First-principles data

| Formula | Space group | Case | Functional | Remark | Result |
|---|---|---|---|---|---|
| hexagonal Y1 Zr3 | P6_3/mmc, No. 194 | - | r2SCAN meta-GGA | - | length of lattice vector a 6.698 Å; lattice parameter c 5.225 Å; D_calc 5.931 g/cm^3; mean NN distance 3.230 Å; shortest interatomic distance 3.209 Å |
| hexagonal In3 Ir2 Sc3 | P-62m, No. 189 | - | PET-OMAD-S (machine-learned potential) | - | C44 62.52 GPa; Hill-averaged Poisson ratio 0.289; polycrystalline longitudinal sound velocity 4.372 km s⁻¹; polycrystalline transverse sound velocity 2.383 km s⁻¹; Debye temperature Θ_D from the average sound velocity 295.3 K |
| Hf3 Pt1 S8 | - | neutral S vacancy (site 4 of 4) in a sheet, 36 atoms/cell | HLE16 | doubtful | E_vac − E_CBM 6.60 eV |
| tetragonal Br5 Cl1 Rb2 W1 | I4mm, No. 107 | - | HISS | - | electronic density of states near the Fermi level (within about 0.4 eV) 0.027 states/eV per atom |
| BeZnTe2 | Pmc21 | - | r2SCAN meta-GGA | - | isotropic shear modulus μ (Hill approximation) 32.56 GPa; aggregate Young's modulus Y (VRH) 81.52 GPa; Hill-averaged Poisson ratio 0.252; polycrystalline longitudinal sound velocity 4.263 km s⁻¹; polycrystalline transverse sound velocity 2.455 km s⁻¹; Debye temperature Θ_D from the average sound velocity 276.4 K |
| tetragonal Mg2 Si1 Sn1 Sr1 | I4mm, No. 107 | - | r2SCAN meta-GGA | - | length of lattice vector a 4.632 Å; lattice parameter c 11.79 Å; D_calc 3.716 g/cm^3; mean NN distance 2.875 Å; shortest interatomic distance 2.681 Å |
| Ag3 Au4 Pd1 | - | film, in (100) orientation,, ~10 Å slab cut parallel to {110} of the tetragonal parent structure, with Li occupying the outermost Ag sites | optPBE-vdW | - | electronic density of states near the Fermi level (within about 0.2 eV) 0.288 states/eV per atom |
| (010) orthorhombic Hf2 In3 Zr1 surface | Cmmm, No. 65 | 19.7 Å thin film | HSE06 hybrid DFT | - | work function φ 3.94 eV |
| monoclinic Cd1 O7 Zn6 | C2, No. 5 | neutral interstitial H, 28-atom supercell, referenced to the pure elements | r2SCAN meta-GGA | - | energy of formation 0.92 eV |
| tetragonal Cs1 Cu4 S3 | P4/mmm, No. 123 | Co substitutional on Cu, 1-in-16 replacement | SOGGA | - | electronic density of states near the Fermi level (within about 0.4 eV) 0.526 states/eV per atom; spin polarisation near the Fermi level -6.32 %; net μ_spin per cell 2.845 μB; largest local spin magnetic moment μ_spin 1.918 μB |
| tetragonal Mg1 Sn2 Y1 | I-42m, No. 121 | neutral Mg vacancy, 32 atoms/cell | HSE06 hybrid DFT | - | electronic density of states near the Fermi level (within about 0.4 eV) 0.284 states/eV per atom |
| orthorhombic N2 Nb1 O1 Y1 | Pmc2_1, No. 26 | - | HSE06 hybrid DFT | - | isotropic shear modulus μ (Hill approximation) 71.79 GPa; aggregate Young's modulus Y (VRH) 190.1 GPa; Hill-averaged Poisson ratio 0.324; polycrystalline longitudinal sound velocity 6.892 km s⁻¹; polycrystalline transverse sound velocity 3.515 km s⁻¹; Debye temperature Θ_D from the average sound velocity 499.9 K |